Si dangling bond (backed by three C) with added S near the interface of nitrided SiO2 on the polar faces of 4H-SiC, 0.7 Å deep on the 4H-SiC side of interface 1, nitrided SiO2/Si-face 4H-SiC(0001) / DFT-r2SCAN (remark: one site in one model; shallow levels aren't counted; a lower structure may be missing; the passivant also bonds to other atoms; its depth differs with its charge) / favoured charge state with the Fermi energy at the 4H-SiC VBM: 1 e / lowest-formation-energy charge state at the 4H-SiC conduction band minimum: -1 e